Simulation summary

crystal  case  functional  remark  transition-state energy relative to the separated reactants [eV]  E_a from the adsorbed state [eV]
amorphous SiO2 with 4.1 OH per nm²  reaction O-H* + Hf(NMe2)4 → O-Hf(NMe2)3* + HNMe2 (Hf(NMe2)4 = tetrakis(dimethylamido)hafnium) at a full inhibitor layer of pivalic acid (bound by tBuCOOH + OH* → C5H9O2* + H2O; 2.8 per nm²), less one molecule per cell,, 1.45 nm² cell  optB88-vdW//r2SCAN+rVV10  not checked against measurements; from a constrained structure, not a true saddle; one patch of a glass that a learned potential made; the slab has a lower form; the true top may be higher  -0.94  0.38